Simulation summary

RPBE run on B2 RuAl in Pm-3m, Ge on Ru's site (remark: not checked against measurements) finished: one third of the trace of the isotropic elastic dipole tensor, Tr(P)/3 (positive if the defect expands the lattice) = 4.6 eV
hybrid DFT (HSE06) run on B1 magnesium oxide, Fe substituting for Mg, ground-state structure at each charge state q (remark: the supercell may bias an open shell's anisotropy; not checked against measurements) finished: diagonal component of the isotropic elastic dipole tensor, P_11 = P_22 = P_33 (charge state -1, E_F at VBM, positive for lattice expansion) = 5.2 eV
hybrid DFT (HSE06) run on diamond cubic silicon, Y in an interstitial position, ground-state structure at each charge state q (remark: the spin is unsure) finished: principal value of the isotropic elastic dipole tensor, P, for q = 0 (positive = expansive) = 12.3 eV
hybrid DFT (HSE06) run on zinc-blende SiGe in F-43m, interstitial Co, an ordered alloy, in its lowest form at each charge (remark: not checked against measurements) finished: diagonal component of the isotropic elastic dipole tensor, P_11 = P_22 = P_33 (charge state +1, E_F at VBM, positive for lattice expansion) = 3.1 eV
RPBE run on B2 nickel monoaluminide in Pm-3m, Zn substituting for Ni (remark: not checked against measurements) finished: one third of the trace of the isotropic elastic dipole tensor, Tr(P)/3 (positive if the defect expands the lattice) = 4.9 eV
DFT-PBEsol run on nickel disilicide (NiSi2) in Fm-3m, Ru substituting for Ni (remark: not checked against measurements) finished: one third of the trace of the isotropic elastic dipole tensor, Tr(P)/3 (positive if the defect expands the lattice) = 3.1 eV
DFT (r2SCAN) run on body-centered cubic molybdenum, substitutional P atom (remark: the same calculation in PBEsol missed its lab check) finished: one third of the trace of the isotropic elastic dipole tensor, Tr(P)/3 (positive if the defect expands the lattice) = -7.7 eV
DFT (r2SCAN) run on aluminum (Al) in Fm-3m, substitutional Cr atom (remark: the same calculation in PBEsol missed its lab check) finished: one third of the trace of the isotropic elastic dipole tensor, Tr(P)/3 (positive if the defect expands the lattice) = -1.9 eV
DFT (r2SCAN) run on fluorite-type cobalt disilicide in Fm-3m, He in an interstitial position, minimum-energy geometry along the jump path (remark: not checked against measurements) finished: one third of the trace of the isotropic elastic dipole tensor, Tr(P)/3 (positive if the defect expands the lattice) = 4.7 eV
DFT (r2SCAN) run on diamond-cubic Ge in Fd-3m, interstitial W, in the lowest form on its migration path (remark: a rival form or path lies close; this method missed its lab check) finished: principal value of the isotropic elastic dipole tensor, P, for q = 0 (positive = expansive) = 4.3 eV
DFT-PBEsol run on fcc Ir in Fm-3m, Cr on Ir's site (remark: this method missed its lab check) finished: one third of the trace of the isotropic elastic dipole tensor, Tr(P)/3 (positive if the defect expands the lattice) = -6.2 eV
DFT (r2SCAN) run on Au in Fm-3m, vacancy of Au (remark: the same calculation in PBEsol missed its lab check) finished: one third of the trace of the isotropic elastic dipole tensor, Tr(P)/3 (positive if the defect expands the lattice) = -6.6 eV